HSE predicts that aluminum vacancy with incorporated hydrogen near the interface between amorphous Al$_2$O$_3$ and the amorphous InGaZnO$_4$ beneath it (z = 1.8 Å into amorphous Al$_2$O$_3$, with z = 0 at interface 1) (remark: one site in one model; the passivant doesn't stay bonded at the defect; its depth differs with its charge; not checked against measurements) has an E$_b$(H) referenced to H interstitial 5.2 Å inside a-Al$_2$O$_3$, bound > 0, E$_F$ = E$_V$ of a-InGaZnO$_4$ of 0.55 eV.